At the r2SCAN linear response level, NiAs-type BiMn (transition: Curie) shows a Weiss constant θ from linear-response Jij of 756 K and a linear-response magnon bandwidth W of 171 meV.

According to r2SCAN linear response, F6FeNiRb (#216) (transition: Curie) has a Weiss constant θ from linear-response Jij of -287 K, a linear-response magnon bandwidth W of 131 meV and a linear-response spin-wave stiffness constant of 438 meV Å².

According to PBE+U linear response, Cs2CoVCl6 (P-3m1) (transition: Néel) has a Weiss constant θ from linear-response Jij of -298 K, a linear-response magnon bandwidth W of 59 meV and a magnon velocity from linear response of 25.9 km s⁻¹.

At the r2SCAN linear response level, BaCrAs (P4/nmm) shows a Weiss constant θ from linear-response Jij of -641 K.

At the r2SCAN linear response level, Ba2LaRuO6 (R-3) (transition: Néel) shows a Weiss constant θ from linear-response Jij of -183 K.

At the r2SCAN linear response level, CrO6RuSr2 (#148) (transition: Curie) shows a Weiss constant θ from linear-response Jij of -826 K and a linear-response magnon bandwidth W of 154 meV.

According to r2SCAN linear response, CsF4Ni (#51) has a Weiss constant θ from linear-response Jij of -92 K.

At the PBE+U linear response level, AgFeSe2 (#33) (transition: Néel) shows a Weiss constant θ from linear-response Jij of -865 K, a linear-response magnon bandwidth W of 126 meV and a magnon velocity from linear response of 50.5 km s⁻¹.

According to PBE linear response, Co2HfSi (#225) (transition: Curie) has a Weiss constant θ from linear-response Jij of 747 K and a linear-response magnon bandwidth W of 1000 meV.

According to PBE linear response, YMn3CoB (P6/mmm) (transition: Curie) has a Weiss constant θ from linear-response Jij of 106 K.

At the PBE linear response level, CaFe3Mn4O12 (#204) (transition: Curie) shows a Weiss constant θ from linear-response Jij of -441 K.

At the r2SCAN linear response level, CsHS2V2 (#123) (transition: Néel) shows a Weiss constant θ from linear-response Jij of -1323 K, a linear-response magnon bandwidth W of 403 meV and a magnon velocity from linear response of 112.2 km s⁻¹.

According to PBE linear response, Mn2Se2S (C2/m) (transition: Curie) has a Weiss constant θ from linear-response Jij of 337 K.

At the r2SCAN linear response level, Ir2O9Rb2Sr2 (#164) (transition: Néel) shows a Weiss constant θ from linear-response Jij of -685 K.

At the PBE+U linear response level, Br6CrFe (#43) (transition: Curie) shows a Weiss constant θ from linear-response Jij of -107 K.

At the PBE+U linear response level, As2F10Mn3Sr5 (#8) (transition: Curie) shows a Weiss constant θ from linear-response Jij of -1095 K and a linear-response magnon bandwidth W of 107 meV.

According to r2SCAN linear response, KCoPdF6 (P2/m) has a Weiss constant θ from linear-response Jij of -94 K.

At the r2SCAN linear response level, Mn8Al9Si7 (P4mm) (transition: Curie) shows a Weiss constant θ from linear-response Jij of 39 K.

At the r2SCAN linear response level, CuO2Pb (#74) (transition: Néel) shows a Weiss constant θ from linear-response Jij of -216 K, a linear-response magnon bandwidth W of 186 meV and a magnon velocity from linear response of 67.1 km s⁻¹.

At the PBE linear response level, NbV2O6 (P42/mnm) (transition: Curie) shows a Weiss constant θ from linear-response Jij of 595 K and a linear-response magnon bandwidth W of 340 meV.

At the PBE linear response level, Co3Ge2Mn2Ni (#122) (transition: Curie) shows a Weiss constant θ from linear-response Jij of 859 K and a linear-response magnon bandwidth W of 650 meV.

According to r2SCAN linear response, Ba2ReTcO6 (Fm-3m) (transition: Curie) has a Weiss constant θ from linear-response Jij of -1085 K and a linear-response magnon bandwidth W of 334 meV.

At the r2SCAN linear response level, Fe2GaMn (#123) (transition: Curie) shows a Weiss constant θ from linear-response Jij of 1113 K.

At the r2SCAN linear response level, Cl9Mo2 (#1) shows a Weiss constant θ from linear-response Jij of 221 K.

At the PBE linear response level, MgCu2-type Fe2Sc (transition: Curie) shows a Weiss constant θ from linear-response Jij of 901 K, a linear-response magnon bandwidth W of 452 meV and a linear-response spin-wave stiffness constant of 563 meV Å².

According to r2SCAN linear response, CoNiO5SrY (#99) has a Weiss constant θ from linear-response Jij of -1033 K.

Experiment gives FeO4Ta (P42/mnm) a Curie-Weiss temperature of -456 K. According to r2SCAN+U linear response, FeO4Ta (#113) (transition: Néel) has a Weiss constant θ from linear-response Jij of -436 K.

According to PBE linear response, Mn4Rh (#87) (transition: Néel) has a Weiss constant θ from linear-response Jij of -2677 K.

At the r2SCAN linear response level, F12K2Ra2V3 (#156) (transition: Curie) shows a Weiss constant θ from linear-response Jij of -584 K and a linear-response magnon bandwidth W of 63 meV.

According to r2SCAN linear response, Ac2CoCrO6 (#148) (transition: Curie) has a Weiss constant θ from linear-response Jij of 174 K, a linear-response magnon bandwidth W of 39 meV and a linear-response spin-wave stiffness constant of 201 meV Å².

According to r2SCAN linear response, CoCs3FeO5 (#6) (transition: Curie) has a Weiss constant θ from linear-response Jij of -1455 K and a linear-response magnon bandwidth W of 183 meV.

At the r2SCAN linear response level, LaO6OsTi (#84) (transition: Néel) shows a Weiss constant θ from linear-response Jij of -965 K.